Calculated properties

Ca2AsH (space group Cmcm), Pb substituting for Ca (12-fold site), 1 in 16 | HSE | calculated largest energy gap near the Fermi level: 1.947 eV | calculated gap between the highest occupied and lowest unoccupied levels: 1.947 eV
BaOsF6 (space group R-3m), Y substituting for Ba, 1 in 4 | r²SCAN | calculated largest energy gap near the Fermi level: 2.053 eV | calculated gap between the highest occupied and lowest unoccupied levels: 0.000 eV
Cd4STe3 (space group Amm2) | HSE | calculated largest energy gap near the Fermi level: 1.073 eV | calculated gap between the highest occupied and lowest unoccupied levels: 1.073 eV
Ba3Ag4Sn2 (space group C2/m), (010) surface, 4.8 Å film | HSE | density of states within about 0.2 eV of the Fermi energy: 0.507 states/eV per atom
Al9Ru2Y3 (space group Immm), Ge dopant on an Al site (Ge_Al) (8-fold site), on 1 of 18 sublattice sites | r²SCAN | lattice parameter a: 4.303 Å | cell length b: 9.541 Å | c-axis lattice parameter: 12.39 Å | average distance from the dopant site to its 8 nearest neighbors: 2.648 Å | lattice volume change on a per-atom basis: -0.386 %
GaRh2Mn (space group Fm-3m), (110) slab, film thickness 10.6 Å | r²SCAN | density of states within about 0.2 eV of the Fermi energy: 0.564 states/eV per atom | spin polarization near E_F: 43.46 % | maximum local spin moment: 4.203 μB
Pt8Ti (space group I4/mmm), Au dopant on a Pt site (Au_Pt) (next to 11 Pt and 1 Ti), with 12.5% gold | r²SCAN | lattice parameter a: 8.397 Å | c-axis lattice parameter: 3.934 Å | average distance from the dopant site to its 12 nearest neighbors: 2.823 Å | lattice volume change on a per-atom basis: 1.675 %
Rh3MgCa2, (10-10) slab, slab thickness of about 10 Å, surface indexed in the ordered cell | rev-vdW-DF2 | density of states within about 0.2 eV of the Fermi energy: 0.829 states/eV per atom
LaLiC2O6 (space group C2/c), neutral O self-interstitial (O_i), 40-atom supercell, referenced to the pure elements | HSE (remark: doubtful: it includes the strain energy of another functional's geometry) | E_form: 1.9 eV
vanadium monosulfide (VS) (space group P-6m2), (11-20) slab, film thickness 6.2 Å | PBEsol+DMFT | highest long-lived on-site d-electron moment in the paramagnetic (PM) phase: 1.882 μB | largest instantaneous d-shell magnetic moment: 2.497 μB
CdMgSe2 (space group Cm), Ga dopant on a Cd site (Ga_Cd) (site 2 of 2), on 1 of 8 sublattice sites | HSE | calculated largest energy gap near the Fermi level: 2.108 eV | calculated gap between the highest occupied and lowest unoccupied levels: 0.000 eV
NiCu2Si (space group I-4m2), (100) surface, 3.6 Å film | GGA-PBEsol | surface energy: 1.7 J m⁻²